Calculations on a 6-atom Au cluster on bare β-Mo2N(001) (lowest-energy structure found, unreacted with the surface) with r2SCAN+rVV10 (remark: this method missed its lab check; the slab's magnetism may be an artefact; the flat form isn't level) yield an energy gain per atom on clustering of isolated adatoms (positive if clustering is favorable) of -0.06 eV, a ΔE for detaching one adatom to infinite separation on the surface of -0.64 eV, a formation energy per atom relative to the bulk metal of -0.11 eV, a per-atom atomisation energy of the adsorbed cluster into gas-phase atoms, leaving the clean slab of 3.93 eV, an energy required to break up into separate 4- and 2-atom clusters on the surface of 1.68 eV and an energy required to break up into separate 3- and 3-atom clusters on the surface of 0.78 eV. Calculations on a 3-atom In cluster on graphene (lowest form found, unreacted with the surface) with rev-vdW-DF2 (remark: the same calculation in r2SCAN+rVV10 missed its lab check) yield an energy gain per atom on clustering of isolated adatoms (positive if clustering is favorable) of 0.28 eV, a ΔE for detaching one adatom to infinite separation on the surface of 0.56 eV and a per-atom atomisation energy of the adsorbed cluster into gas-phase atoms, leaving the clean slab of 1.18 eV. Calculations on Al2 cluster on Ta(110) (lowest-energy structure found, unreacted with the surface) with PBEsol (remark: the same calculation in r2SCAN+rVV10 missed its lab check) yield an energy gain per atom on clustering of isolated adatoms (positive if clustering is favorable) of 0.18 eV, a ΔE for detaching one adatom to infinite separation on the surface of 0.36 eV, a formation energy per atom relative to the bulk metal of -0.26 eV and a per-atom atomisation energy of the adsorbed cluster into gas-phase atoms, leaving the clean slab of 4.07 eV. With RPBE, we obtain for the clean Ti-terminated TiN(111) surface with an adsorbed In_3 cluster (lowest-energy structure found, unreacted with the surface) (remark: the same calculation in r2SCAN+rVV10 missed its lab check; the program warned about an electronic state; the slab's magnetism may be an artefact) an energy gain per atom on clustering of isolated adatoms (positive if clustering is favorable) of 0.15 eV and a ΔE for detaching one adatom to infinite separation on the surface of 0.28 eV. With r2SCAN+rVV10, we obtain for W6 cluster on Ir(111) (lowest-energy structure found, unreacted with the surface) (remark: this method missed its lab check; a larger cell may hold a lower, longer shape) an energy gain per atom on clustering of isolated adatoms (positive if clustering is favorable) of 0.39 eV, a ΔE for detaching one adatom to infinite separation on the surface of 0.65 eV, a formation energy per atom relative to the bulk metal of 1.30 eV, a per-atom atomisation energy of the adsorbed cluster into gas-phase atoms, leaving the clean slab of 7.06 eV, an energy required to break up into separate 4- and 2-atom clusters on the surface of 1.66 eV and an energy required to break up into separate 3- and 3-atom clusters on the surface of 0.80 eV. Calculations on Ti_3 cluster adsorbed on bare tetragonal W2N(001) adopting the β-Mo2N structure (lowest-energy structure found, unreacted with the surface) with r2SCAN+rVV10 (remark: this method missed its lab check; rests on an intact structure that is metastable against reacting with the surface; the program warned about an electronic state; the slab's magnetism may be an artefact; the surface is metastable, as it has a lower form) yield an energy gain per atom on clustering of isolated adatoms (positive if clustering is favorable) of 0.19 eV, a ΔE for detaching one adatom to infinite separation on the surface of 0.40 eV, a formation energy per atom relative to the bulk metal of -0.06 eV and a per-atom atomisation energy of the adsorbed cluster into gas-phase atoms, leaving the clean slab of 4.93 eV. With HSE06+D3(BJ)//r2SCAN+rVV10, we obtain for an adsorbed iridium cluster of 6 atoms on single-layer MoS2 (lowest-energy structure found, unreacted with the surface) (remark: the same calculation in r2SCAN+rVV10 missed its lab check; the program warned about an electronic state) an energy gain per atom on clustering of isolated adatoms (positive if clustering is favorable) of 1.36 eV and a per-atom atomisation energy of the adsorbed cluster into gas-phase atoms, leaving the clean slab of 4.44 eV. With PBEsol, we obtain for a 5-atom Au cluster on bare β-Si3N4(0001) (lowest form found, unreacted with the surface) (remark: the same calculation in r2SCAN+rVV10 missed its lab check; the surface is metastable, as it has a lower form) an energy gain per atom on clustering of isolated adatoms (positive if clustering is favorable) of 0.68 eV, a ΔE for detaching one adatom to infinite separation on the surface of 0.69 eV, a formation energy per atom relative to the bulk metal of 0.38 eV, a per-atom atomisation energy of the adsorbed cluster into gas-phase atoms, leaving the clean slab of 3.36 eV and an energy required to break up into separate 3- and 2-atom clusters on the surface of 0.18 eV. Calculations on a 2-atom silver nucleus on the clean GaN(10-10) surface (lowest-energy structure found, unreacted with the surface) with r2SCAN+rVV10 (remark: this method missed its lab check) yield an energy gain per atom on clustering of isolated adatoms (positive if clustering is favorable) of 0.51 eV, a ΔE for detaching one adatom to infinite separation on the surface of 1.03 eV, a formation energy per atom relative to the bulk metal of 0.96 eV and a per-atom atomisation energy of the adsorbed cluster into gas-phase atoms, leaving the clean slab of 2.21 eV. Calculations on Cu_4 on W(110)-(2×1)-O (0.5 ML, threefold hollow sites) (lowest-energy structure found, unreacted with the surface) with r2SCAN+rVV10 (remark: this method missed its lab check; a larger cell may hold a lower, longer shape) yield an energy gain per atom on clustering of isolated adatoms (positive if clustering is favorable) of 0.17 eV, a ΔE for detaching one adatom to infinite separation on the surface of -0.08 eV, a formation energy per atom relative to the bulk metal of 0.78 eV, a per-atom atomisation energy of the adsorbed cluster into gas-phase atoms, leaving the clean slab of 3.36 eV and an energy required to break up into separate 2- and 2-atom clusters on the surface of -0.04 eV. With PBEsol, we obtain for Ta2/H-Si(111), with one H on every top Si atom (energetically lowest form found, including reactive binding to the surface) (remark: the same calculation in r2SCAN+rVV10 missed its lab check; it reacts with the surface, and a lower structure may well be missing) an energy gain per atom on clustering of isolated adatoms (positive if clustering is favorable) of 0.71 eV, a formation energy per atom relative to the bulk metal of 2.48 eV and a per-atom atomisation energy of the adsorbed cluster into gas-phase atoms, leaving the clean slab of 6.45 eV. Calculations on Ta3 cluster on Cu(100) (lowest-energy structure found, unreacted with the surface) with PBEsol (remark: the same calculation in r2SCAN+rVV10 missed its lab check) yield an energy gain per atom on clustering of isolated adatoms (positive if clustering is favorable) of 1.56 eV, a ΔE for detaching one adatom to infinite separation on the surface of 2.48 eV, a formation energy per atom relative to the bulk metal of 2.11 eV and a per-atom atomisation energy of the adsorbed cluster into gas-phase atoms, leaving the clean slab of 6.82 eV.